Task: estimate the DD-r²SCAN result for Co on Zr's site in monoclinic ZrO2 (P21/c) (net spin 5 μB at charge +2 and 4 μB at charge +1) (remark: the same atoms are lower as another defect; the spin is unsure; the host itself traps this carrier about as well).
Answer: double donor level (+2/+1) above Ev 0.83 eV and double donor level (+2/+1) below Ec 5.18 eV

Task: estimate the rev-vdW-DF2 result for the Ti_Mo-V_S defect pair in a free-standing 2H-MoS2 monolayer (remark: such values missed their lab check).
Answer: donor level (+1/0) above Ev -0.19 eV, donor level (+1/0) below Ec 1.92 eV, (+1/0) charge transition level relative to the vacuum level -6.35 eV, acceptor level (0/−1) above Ev 0.81 eV, acceptor level (0/−1) below Ec 0.92 eV and (0/-1) charge transition level relative to the vacuum level -5.35 eV

Task: estimate the DD-RSH-CAM result for Ir at the Si position in β-Si3N4 (remark: spin-orbit coupling matters here, and is left out; less sure for a partly filled d or f shell).
Answer: donor level (+1/0) above Ev 2.13 eV, donor level (+1/0) below Ec 4.75 eV, acceptor level (0/−1) above Ev 3.22 eV, acceptor level (0/−1) below Ec 3.66 eV, double acceptor level (−1/−2) above Ev 4.41 eV and double acceptor level (−1/−2) below Ec 2.47 eV

Task: estimate the DD-RSH-CAM result for Ba on W's site in 2H-WSe2 (P63/mmc) (remark: not converged with the cell's size).
Answer: acceptor level (0/−1) above Ev 0.43 eV and acceptor level (0/−1) below Ec 1.07 eV

Q: What does HISS give for P at the O position in InGaZnO4 (P2/m, #10) (cation-ordered structure, O site coordinated by 3 In + 1 Zn (mean distance 2.12 Å), total magnetic moment 1 μB for q = +6 and 0 μB for q = +5) (remark: it has rearranged away from the named sites; one charge is never the lowest (negative U); an unsure charge correction; this method missed its lab check)?
A: The transition level (+6/+5) above Ev is 0.96 eV and the transition level (+6/+5) below Ec is 3.08 eV.

Q: What does DD-RSH-CAM give for interstitial Mo in wurtzite GaN (P63mc) (remark: a lower state may be missing; less sure for a partly filled d or f shell; a charge may not be stable; an unsure finite-size correction; this method missed its lab check)?
A: The transition level (+5/+4) above Ev is 0.18 eV and the transition level (+5/+4) below Ec is 3.46 eV.

Task: estimate the r²SCAN with HSE06 band edges + a hydrogenic model with r²SCAN's band mass result for Zr at the In position in bixbyite In2O3 (Ia-3, #206) (Wyckoff position 24d, coordinated by 6 O at an average distance of 2.19 Å) (remark: less sure for a partly filled d or f shell; the host's gap may be too narrow; this method missed its lab check).
Answer: donor level (+1/0) above Ev 2.58 eV and donor level (+1/0) below Ec 0.03 eV

Task: estimate the DD-r²SCAN result for W at the Si position in 4H-SiC (at the k site of Si, total magnetic moment 1 μ_B for q = +1 and 2 μ_B for q = 0).
Answer: donor level (+1/0) above Ev 1.75 eV and donor level (+1/0) below Ec 1.75 eV
Measurements on SiC (4H, P63mc) find a defect level below the conduction band of 1.45 eV (for W, deep donor (+/0), approximate optical photoionization threshold, photo-induced absorption threshold).

Q: What does G₀W₀@r²SCAN + r²SCAN+rVV10 relaxation energies give for the Pt interstitial in InP (remark: a lower state may be missing; spin-orbit coupling matters here, and is left out; less sure for a partly filled d or f shell; a charge may not be stable; not converged with the cell's size; not checked against measurements)?
A: The double donor level (+2/+1) above Ev is 0.02 eV.

Q: What does r²SCAN with HSE06 band edges give for the Ti interstitial in t-HfO2 (remark: a lower state may be missing; less sure for a partly filled d or f shell; the host's gap may be too narrow)?
A: The double donor level (+2/+1) above Ev is 4.33 eV, the double donor level (+2/+1) below Ec is 2.04 eV, the donor level (+1/0) above Ev is 4.57 eV and the donor level (+1/0) below Ec is 1.79 eV.

Q: What does r²SCAN+rVV10 + SOC give for P-for-In substitution in a freestanding monolayer of InSe (remark: such values missed their lab check)?
A: The double donor level (+2/+1) above Ev is 0.11 eV, the double donor level (+2/+1) below Ec is 1.93 eV, the (+2/+1) charge transition level relative to the vacuum level is -6.13 eV, the donor level (+1/0) above Ev is 0.40 eV, the donor level (+1/0) below Ec is 1.65 eV and the (+1/0) charge transition level relative to the vacuum level is -5.84 eV.

Q: What does HSE06 give for the H interstitial in LiNbO3-type LiTaO3 (remark: a lower state may be missing; the host's gap is unsure)?
A: The transition level (+1/−1) above Ev is 4.71 eV and the transition level (+1/−1) below Ec is 0.78 eV.